{"compound": "gas-phase proton-transfer reaction WO2(NH2)Cl + NH3 → WO2(NH2)2 + HCl", "method": "ωB97X-D3(BJ)", "length of the first reactant's tungsten–chlorine bond undergoing reaction [Å]": 2.28, "Mayer bond order (MBO) of the reactive W–Cl bond in the first reactant": 1.04, "Hirshfeld charge q_W in reactant 1 [e]": 0.80, "separation between the H and N atoms of the second reactant's reacting bond [Å]": 1.01, "H-N Mayer BO (reacting bond, reactant 2)": 1.00}
{"compound": "the reactant complex of the gas-phase insertion WOCl4 + SiHCl → WO(SiHCl2)Cl3", "system": "singlet", "method": "ωB97X-D3(BJ)", "d(W–Cl) for the bond broken by the reaction [Å]": 2.43, "Mayer bond order for the tungsten–chlorine bond that undergoes cleavage in the reaction": 0.65, "W–Si distance (bond formed in the reaction) [Å]": 3.19, "Mayer bond order (MBO) of the W–Si bond created during the reaction": 0.18, "Si–Cl distance (bond formed in the reaction) [Å]": 2.39, "Mayer bond order (MBO) of the Si–Cl bond created during the reaction": 0.57}
{"compound": "ligand redistribution WBr5(g) + BCl3(g) → WBr4Cl(g) + BBrCl2(g)", "method": "ωB97X-D3(BJ)", "d(W–Cl) of the new bond in the first product [Å]": 2.21, "first-product Mayer bond order for the newly created W–Cl bond": 1.25, "Hirshfeld stockholder charge on the first product's tungsten atom [e]": 0.41, "B-Br distance (new bond, second product) [Å]": 1.90, "MBO of the newly formed B–Br bond in product 2": 1.34, "q(B) (Hirshfeld, second product) [e]": 0.14}